When the gas-phase dissociative electron attachment e⁻ + W(NtBu)(NMe2) → W(NtBu)⁻ + NMe2 is calculated with r2SCAN-D4//ωB97X-D3(BJ) (remark: not checked against measurements; a ground state's spin is unsure), the thermochemical onset at 0 K is 2.94 eV.